First-principles data

[PET-MAD-S 1.6 (machine-learned potential)] Ba2Ag4CuGe3 (space group P-4m2) (remark: without LO-TO splitting): highest optical phonon frequency at Γ = 173 cm^-1
[r2SCAN+D3(BJ)] C₂H₄N₂S₂ (space group P2₁/c, no. 14), at 3 GPa (remark: without LO-TO splitting): highest optical phonon frequency at Γ = 3165 cm^-1
[GGA-PBEsol] strontium cadmium arsenide (SrCd₂As₂) (space group P3̄m1, no. 164), +0.8% uniaxial strain along [0001] (remark: without LO-TO splitting): highest optical phonon frequency at Γ = 170 cm^-1
[GGA-PBEsol] Hg₃PdGa₂Al₃ intermetallic (space group P6̄2m, no. 189) (remark: without LO-TO splitting): highest optical phonon frequency at Γ = 249 cm^-1